At the RPBE on r2SCAN geometries level, Ag migration by the vacancy mechanism in RhSi in Pnma (on Rh's site, paired with a vacancy of Rh, axes b < a < c) (remark: not checked against measurements; an upper bound; activation energies built on it missed their lab check) shows an activation energy for migration in the [010] direction of 2.84 eV, an upper bound on Em for in-plane migration in (001) of 2.96 eV, an upper limit on the migration energy for diffusion in all three dimensions of 3.13 eV and an energy of the highest solute–vacancy exchange transition state above the lowest-energy solute–vacancy pair of 2.10 eV.
According to r2SCAN, Rh_{i} diffusion in titanium carbosilicide (Ti3SiC2) in P63/mmc (remark: not checked against measurements) has a barrier to migration parallel to the (001) plane of 0.40 eV, an upper limit on the migration energy for diffusion in all three dimensions of 8.52 eV and a highest saddle-point energy along the Rh diffusion path relative to bulk Rh of 0.35 eV.
According to optB86b-vdW on r2SCAN geometries, In migration by the vacancy mechanism in TaN in P-62m (on Ta's site, paired with a vacancy of Ta) (remark: not checked against measurements; activation energies built on it missed their lab check) has a barrier to migration parallel to the (001) plane of 4.41 eV, an upper limit on the migration energy for diffusion in all three dimensions of 6.00 eV and an energy of the highest solute–vacancy exchange transition state above the lowest-energy solute–vacancy pair of 0.71 eV.
According to PBEsol, diffusion of the interstitial O along the Σ7 (321)[-111] symmetric tilt grain boundary in CsCl-type RuAl (remark: not checked against measurements) has a migration barrier Em, [-111] direction of 0.91 eV, a migration barrier Em, [1-45] direction of 1.56 eV, an excess migration barrier over bulk for the easiest direction of -0.47 eV and a migration barrier in the easiest direction minus the bulk's, plus the segregation energy of -1.50 eV.
At the RPBE on r2SCAN geometries level, Fe diffusion by exchange with a vacancy in dipalladium silicide (Pd2Si) in P-62m (Pd-site substitutional–vacancy pair, vacancy also on the Pd site) (remark: not checked against measurements; a lower path may be missing; activation energies built on it missed their lab check) shows a barrier to migration parallel to the (001) plane of 0.84 eV, an upper limit on the migration energy for diffusion in all three dimensions of 0.84 eV and an energy of the highest solute–vacancy exchange transition state above the lowest-energy solute–vacancy pair of 0.84 eV.
At the RPBE on r2SCAN geometries level, W_{i} diffusion in hafnium diboride (HfB2) in P6/mmm (remark: not checked against measurements; a lower path may be missing) shows a barrier to migration parallel to the (001) plane of 2.36 eV, an upper limit on the migration energy for diffusion in all three dimensions of 2.86 eV and a migration barrier for purely interstitial diffusion, without occupying a host lattice site of 2.09 eV.
At the DD-PBE0 level, diffusion of the Ge interstitial or interstitialcy along the Σ5 (001) twist grain boundary in diamond-cubic Si (charge state 0) (remark: not checked against measurements) shows a migration barrier Em, [310] direction of 1.51 eV, a migration barrier Em, [-130] direction of 1.64 eV, an excess migration barrier over bulk for the easiest direction of 0.96 eV and a migration barrier in the easiest direction minus the bulk's, plus the segregation energy of -0.63 eV.
According to optB86b-vdW on r2SCAN geometries, Os migration by the vacancy mechanism in TiC in Fm-3m (on Ti's site, paired with a vacancy of Ti) (remark: not checked against measurements; a lower path may be missing; activation energies built on it missed their lab check) has a migration barrier in all three dimensions of 6.23 eV and an energy of the highest solute–vacancy exchange transition state above the lowest-energy solute–vacancy pair of 6.23 eV.